DFT results

Task: estimate the r2SCAN+rVV10 result for a lone H2S molecule on free-standing monolayer 1H-MoS2 with one Mo and its full shell of six S neighbours removed (remark: r2SCAN+rVV10 missed its lab check on the few such cases measured; the empty opening is metastable; one such state, which may not be the lowest).
Answer: dissociative chemisorption energy relative to the free gas molecule -3.55 eV